First-principles data

Ir(111)-(2×2)-O (θ = 1/4, fcc sites), surface Ir atom (bonded to H and 9 Ir, and to B of the adsorbate; 1.1 Å below the adsorbate-free surface's top heavy atom; one of 2 alike) beside reacted BH3 (split into B (on Ir and O), 2 × H (on Ir) and OH (with O from the slab, with no bond to the surface)), surface coverage 0.98 nm⁻² by r²SCAN ΔSCF on r²SCAN+rVV10 geometries (remark: its lab check passed, but had no case like this; other products may be lower) → core-level Ir 4f7/2 binding energy (from the Fermi level, calibrated to one measured line) 60.68 eV, core-level Ir 4f7/2 binding-energy shift (relative to the substrate's own line) -0.13 eV, initial-state part of the Ir 4f7/2 shift (relative to the substrate's own line) -0.44 eV, final-state (screening) part of the Ir 4f7/2 shift (relative to the substrate's own line) 0.31 eV